Computed values

| formula | space group | method | E_f [eV atom⁻¹] | measured |
|---|---|---|---|---|
| La2PdGa10 | I4/mmm | DFT (r2SCAN) | -0.6 | - |
| half-Heusler LiMgP | F-43m | DFT (r2SCAN) | -0.9 | - |
| Y2ScRhAl3Si2 | Amm2 | DFT (r2SCAN) | -0.9 | - |
| Ba3Ir4Ge16 | I4/mmm | DFT (r2SCAN) | -0.4 | - |
| KGaBr3 | P21/m | r2SCAN+rVV10 | -1.3 | - |
| Tm6PuO12 | R-3 | DFT (r2SCAN) | -3.8 | - |
| barium fluoride | P-62m | DFT (r2SCAN) | -4.2 | BaF2 (Fm-3m): formation enthalpy -287.9 kcal/mol (298 K) |
| Na3SmTm2Se6 | C2/m | r2SCAN+rVV10 | -2.0 | - |